N2Y3 (Pnma)
functional: r²SCAN
shear modulus: 73 GPa
Young's modulus: 180 GPa